First-principles data

trigonal LaO₃Sc (P3m1, no. 156) | GGA-PBEsol | static permittivity 24 [measured: LaO3Sc (Pnma): static permittivity 30 (298 K)]